Computed values

## P-doped amorphous SiO2 (PSG) with eight Si atoms for every P atom (simulation cell Si₃₂P₄O₇₄), reaction Si-O + H2O → Si-OH + H-O of one molecule with one Si-O bond, attack on Si bonded to 4 O, cleaving one typical 1.62 Å bond to O that bridges 2 Si at 137°
r2SCAN on r2SCAN+rVV10 geometries results
remark: barely checked against measurements; the glass is a bond-switching model; probably about 0.2 eV too low, to judge by coupled cluster on molecules; includes a lasting rearrangement of the glass
transition state energy E_TS (referenced to the free gas and pristine glass): 1.59 eV

## amorphous Si3N4 with 4.3 NH2 and 4.3 NH per nm², reaction [C6H3N3]H* + RuO4 → [C6H3N3]ORuO2(OH)* at a full inhibitor layer of benzotriazole (bound by benzotriazole + NH2* → C6H4N3* + NH3; 3.4 per nm²), less one molecule per cell,, 1.16 nm² cell
rev-vdW-DF2//r2SCAN+rVV10 results
remark: not checked against measurements; its edge-sharing tetrahedra may be unusually reactive; one patch of a glass that a learned potential made; the slab has a lower form
transition-state level, with the zero of energy at the separated reactants: 0.42 eV
E_a from the adsorbed state: 0.99 eV
ΔE, separated reactants → adsorbed products: -1.21 eV

## clean (110) surface of tungsten, reaction [C5H4N]* + HfCp2Me2 → Me* + [C5H4N]Hf(C5H5)2Me* (HfCp2Me2 = bis(cyclopentadienyl)dimethylhafnium) at a full inhibitor layer of pyridine (bound by pyridine → C5H4N* + ½ H2; 4.7 per nm²), in-plane cell area 1.48 nm²
r2SCAN+rVV10 results
remark: not checked against measurements; a higher saddle may lie on the way; from a constrained structure, not a true saddle
transition-state level, with the zero of energy at the separated reactants: 1.94 eV
E_a from the adsorbed state: 2.63 eV

## amorphous SiO2 with 4.1 OH per nm², reaction O-H* + Ru(chd)(CO)3 → O-Ru(CO)3(chd·H)* (Ru(chd)(CO)3 = tricarbonyl(1,3-cyclohexadiene)ruthenium) at a full inhibitor layer of butylphosphonic acid (bound by BuPO3H2 + OH* → PC4H10O3* + H2O; 3.4 per nm²), 1.45 nm² cell
rev-vdW-DF2//r2SCAN+rVV10 results
remark: not checked against measurements; from a constrained structure, not a true saddle; one patch of a glass that a learned potential made; the slab has a lower form
transition-state level, with the zero of energy at the separated reactants: 4.75 eV
E_a from the adsorbed state: 5.43 eV
change in transition-state energy due to the inhibitor (inhibited − uninhibited, most favorable site on each): 4.80 eV

## a-Al₂O₃ with 7.2 F/nm², reaction F* + aniline → NHPh* + HF, in-plane cell area 1.11 nm²
ωB97M-V//r2SCAN+rVV10 results
remark: r2SCAN+rVV10 missed its lab check on barriers; one patch of a glass that a learned potential made; the slab has a lower form
transition-state level, with the zero of energy at the separated reactants: 0.23 eV

## bare Mo(110), reaction MoOCl4 → MoCl4* + O* at a full inhibitor layer of aniline (bound by aniline → C6H6N* + ½ H2; 2.6 per nm²), 1.54 nm² cell
rev-vdW-DF2//r2SCAN+rVV10 results
remark: not checked against measurements; from a constrained structure, not a true saddle
transition-state level, with the zero of energy at the separated reactants: -0.56 eV
change in transition-state energy due to the inhibitor (inhibited − uninhibited, most favorable site on each): 5.09 eV

## a-Ta₂O₅ (4.7 OH/nm²), reaction O-H* + Hf(MeCp)2Me(OMe) → O-Hf(MeCp)2Me* + MeOH (Hf(MeCp)2Me(OMe) = methoxo(methyl)bis(methylcyclopentadienyl)hafnium), in-plane cell area 1.27 nm²
HSE06-D3(BJ)//r2SCAN+rVV10 results
remark: r2SCAN+rVV10 missed its lab check on barriers; one patch of a glass that a learned potential made; the slab has a lower form
transition-state level, with the zero of energy at the separated reactants: -1.37 eV

## a-HfO₂ (6.7 OH/nm²), reaction O-H* + HfCl4 → O-HfCl3* + HCl at a full inhibitor layer of trimethoxy(propyl)silane (bound by Si(nPr)(OMe)3 + H* → SiC5H13O2* + CH4O; 2.5 per nm²), less one molecule per cell,, in-plane cell area 1.19 nm²
HSE06-D3(BJ)//r2SCAN+rVV10 results
remark: not checked against measurements; one patch of a glass that a learned potential made
transition-state level, with the zero of energy at the separated reactants: -1.24 eV
E_a from the adsorbed state: 0.72 eV
change in transition-state energy due to the inhibitor (inhibited − uninhibited, most favorable site on each): 0.52 eV
ΔE, separated reactants → adsorbed products: -1.63 eV
energy of the separated products relative to the separated reactants: -1.21 eV

## clean (0001) surface of ruthenium, reaction Ti(NMe2)4 → C8H23N4Ti* + H* (by C-H scission; Ti(NMe2)4 = tetrakis(dimethylamido)titanium) at a full inhibitor layer of butanethiol (bound by BuSH → C4H9S* + ½ H2; 5.7 per nm²), less one molecule per cell,, in-plane cell area 1.57 nm²
rev-vdW-DF2//r2SCAN+rVV10 results
remark: not checked against measurements; an unconfirmed saddle
transition-state level, with the zero of energy at the separated reactants: 1.88 eV
E_a from the adsorbed state: 2.44 eV
change in transition-state energy due to the inhibitor (inhibited − uninhibited, most favorable site on each): 4.53 eV

## amorphous SiBCN with 8% H (modelled as Si28B24N54C8H10), reaction Si-C + H2 → Si-H + H-C of one molecule with one Si-C bond, at one 1.82 Å bond picked for a low transition state, with the attacked Si bonded to 3 N and 1 C, and the leaving C to 1 B and 2 Si at angles of 106° and 133° to the bond
r2SCAN+rVV10 results
remark: barely checked against measurements; the glass is a bond-switching model; other bonds change too; this glass's gap and easiest reactions may be those of defects; probably about 0.2 eV too low, to judge by coupled cluster on molecules; the attacked bond doesn't fully break; counted from a lower form of the glass
transition state energy E_TS (referenced to the free gas and pristine glass): 1.35 eV

## 4H-SiC(0001) with bilayer-height steps and H termination away from the reaction site, reaction SiH2(g) + CH3* → CH2(SiH3)* (insertion in a surface bond) at a surface C atom at a step's edge, next to an H-covered C atom, in-plane cell area 2.62 nm²
RPBE//r2SCAN+rVV10 results
remark: not checked against measurements; a structure isn't fully relaxed
ΔE‡ measured from the infinitely separated reactants: 0.73 eV

## clean (111) surface of platinum, reaction [C4H9S]* + Ru(tmm)(CO)3 → [C4H9S]Ru(tmm)(CO)2* + CO (Ru(tmm)(CO)3 = tricarbonyl(trimethylenemethane)ruthenium) at a full inhibitor layer of butanethiol (bound by BuSH → C4H9S* + ½ H2; 5.4 per nm²), in-plane cell area 1.67 nm²
optB88-vdW//r2SCAN+rVV10 results
remark: not checked against measurements; from a constrained structure, not a true saddle
transition-state level, with the zero of energy at the separated reactants: 4.68 eV
E_a from the adsorbed state: 5.22 eV

## bare (100) face of TiN, reaction Ru(PhEt)(Et-chd) → Ru(PhEt)* + Et-chd* (Ru(PhEt)(Et-chd) = (1-ethyl-1,4-cyclohexadiene)(ethylbenzene)ruthenium) at a full inhibitor layer of pyridine (bound by pyridine → C5H4N* + ½ H2; 4.5 per nm²), in-plane cell area 1.78 nm²
r2SCAN+rVV10 results
remark: not checked against measurements; a structure isn't fully relaxed; a surface atom is drawn up, over an unknown barrier; from a constrained structure, not a true saddle
transition-state level, with the zero of energy at the separated reactants: 6.33 eV
change in transition-state energy due to the inhibitor (inhibited − uninhibited, most favorable site on each): 6.22 eV

## amorphous InGaZnO4 with 6.9 OH per nm², reaction O-H* + Ru(tmm)(CO)3 → O-Ru(CO)3(tmm·H)* (Ru(tmm)(CO)3 = tricarbonyl(trimethylenemethane)ruthenium) at a full inhibitor layer of butanethiol (bound by BuSH + OH* → C4H9S* + H2O; 5.2 per nm²), less one molecule per cell,, 1.16 nm² cell
rev-vdW-DF2//r2SCAN+rVV10 results
remark: not checked against measurements; a higher saddle may lie on the way; from a constrained structure, not a true saddle; one patch of a glass that a learned potential made; the slab has a lower form
transition-state level, with the zero of energy at the separated reactants: 2.69 eV
E_a from the adsorbed state: 3.10 eV
change in transition-state energy due to the inhibitor (inhibited − uninhibited, most favorable site on each): 2.29 eV

## hydroxylated monoclinic ZrO₂(1̄11) with 4.5 bridging OH nm⁻², reaction O-H* + Hf(NMe2)4 → O-Hf(NMe2)3* + HNMe2 (Hf(NMe2)4 = tetrakis(dimethylamido)hafnium) at a full inhibitor layer of (dimethylamino)trimethylsilane (bound by SiMe3(NMe2) + H* → SiC3H9* + C2H7N; 3.0 per nm²), less one molecule per cell,, in-plane cell area 1.33 nm²
rev-vdW-DF2//r2SCAN+rVV10 results
remark: not checked against measurements
transition-state level, with the zero of energy at the separated reactants: -0.03 eV
E_a from the adsorbed state: 0.43 eV
change in transition-state energy due to the inhibitor (inhibited − uninhibited, most favorable site on each): 1.86 eV
ΔE, separated reactants → adsorbed products: -0.77 eV
energy of the separated products relative to the separated reactants: -0.95 eV

## bare Cu(111), reaction AlMe3 → AlMe2* + Me* (AlMe3 = trimethylaluminium) at a full inhibitor layer of butanethiol (bound by BuSH → C4H9S* + ½ H2; 6.1 per nm²), less one molecule per cell,, 1.48 nm² cell
optB88-vdW//r2SCAN+rVV10 results
remark: not checked against measurements; from a constrained structure, not a true saddle; the top may be a constrained point on the way into the layer
transition-state level, with the zero of energy at the separated reactants: 0.11 eV
E_a from the adsorbed state: 0.69 eV
change in transition-state energy due to the inhibitor (inhibited − uninhibited, most favorable site on each): 0.66 eV

## hexagonal wurtzite ZnO(0001) surface hydroxylated with 5.6 bridge-bonded OH per nm², reaction O-H* + GaMe3 → O-GaMe2* + CH4 (first ligand exchange), in-plane supercell area 1.08 nm²
HSE06-D3(BJ)//r2SCAN+rVV10 results
remark: r2SCAN+rVV10 missed its lab check on barriers; the polar slab has an unscreened field
ΔE‡ measured from the infinitely separated reactants: -0.29 eV
activation energy of the reverse reaction starting from the adsorbed products: 1.92 eV

## silicon-rich amorphous SiN:H network in which H makes up 13% of the atoms (Si₅₂N₅₆H₁₆ cell), reaction Si-N + H2O → Si-OH + H-N of one molecule with one Si-N bond, for cleavage of one 1.78 Å bond selected for a low saddle-point energy, between the attacked Si (bonded to 3 N, 1 Si) and the leaving N (bonded to 3 Si, at 103° and 113° to the bond)
r2SCAN+rVV10 results
remark: barely checked against measurements; the glass is a bond-switching model; probably about 0.2 eV too low, to judge by coupled cluster on molecules
transition state energy E_TS (referenced to the free gas and pristine glass): -0.21 eV
E_a (from the molecule's lowest state next to the bond): 0.43 eV

## amorphous TiO2, reaction Ti-O + H2O → Ti-OH + H-O of one molecule with one Ti-O bond, at one 1.77 Å bond picked as typical, with the attacked Ti bonded to 6 O, and the leaving O to 2 Ti at an angle of 155° to the bond
r2SCAN+rVV10 results
remark: barely checked against measurements; a learned potential made the glass; other bonds change too; probably about 0.2 eV too low, to judge by coupled cluster on molecules; the search is unsure in glasses with a metal; the attacked bond doesn't fully break
transition state energy E_TS (referenced to the free gas and pristine glass): 0.98 eV

## bare TiSi₂ (C54) (001), reaction [C4H12NSi]* + Hf(NMe2)4 → NMe2* + [C4H12NSi]Hf(NMe2)3* (Hf(NMe2)4 = tetrakis(dimethylamido)hafnium) at a full inhibitor layer of bis(dimethylamino)dimethylsilane (bound by SiMe2(NMe2)2 → SiC4H12N* + C2H6N*; 1.3 per nm²), in-plane cell area 1.57 nm²
rev-vdW-DF2//r2SCAN+rVV10 results
remark: not checked against measurements; from a constrained structure, not a true saddle; other bonds change too; the slab has a lower form
transition-state level, with the zero of energy at the separated reactants: 3.09 eV
E_a from the adsorbed state: 3.70 eV

## amorphous MgAl2O4, reaction Mg-O + H2O → Mg-OH + H-O of one molecule with one Mg-O bond, mean over 3 typical bonds
r2SCAN on r2SCAN+rVV10 geometries results
remark: barely checked against measurements; a learned potential made the glass; probably about 0.2 eV too low, to judge by coupled cluster on molecules; the search is unsure in glasses with a metal; at some sites the attacked bond doesn't fully break
transition state energy E_TS (referenced to the free gas and pristine glass): 1.26 eV

## hydrogenated amorphous silicon carbide (SiC:H) with 42% H (modelled as Si40C44H60), reaction Si-Si + H2 → Si-H + H-Si of one molecule with one Si-Si bond, at one 2.4 Å bond picked as typical, with the attacked Si bonded to 3 C and 1 Si, and the leaving Si to 1 H, 1 C and 2 Si at angles of 106°, 107° and 115° to the bond
r2SCAN+rVV10 results
remark: barely checked against measurements; the glass is a bond-switching model; other bonds change too; probably about 0.2 eV too low, to judge by coupled cluster on molecules; the highest of 2 saddles; a higher saddle may lie on the way
transition state energy E_TS (referenced to the free gas and pristine glass): 2.43 eV
E_a (from the molecule's lowest state next to the bond): 2.54 eV

## Cu₂O(100) with 5.6 bridging OH per 100 Å² (model for the native oxide on copper), reaction O-H* + Ru(cymene)(chd) → O-Ru(cymene)(chd·H)* (Ru(cymene)(chd) = (1,3-cyclohexadiene)(p-cymene)ruthenium), in-plane cell area 1.43 nm²
HSE06-D3(BJ)//r2SCAN+rVV10 results
remark: r2SCAN+rVV10 missed its lab check on barriers; a lower path may exist
transition-state level, with the zero of energy at the separated reactants: 0.25 eV